DFT results

BeGeP2 (space group I-42d) by Boltzmann equation in r²SCAN -> off-diagonal share of the lattice thermal conductivity at room temperature from r2SCAN Boltzmann transport 0.34 %, anisotropy factor κ$_{lat}$(max)/κ$_{lat}$(min) at room temperature from the BTE with the r2SCAN meta-GGA 1.05, smallest eigenvalue of the κ$_{L}$ tensor at room temperature (r2SCAN-BTE) 66.40 W/mK, average frequency-normalised phonon linewidth at room temperature (Boltzmann transport, r2SCAN) 0.21 %, isotropic average of the lattice thermal conductivity at room temperature at the r2SCAN level 67.6 W/mK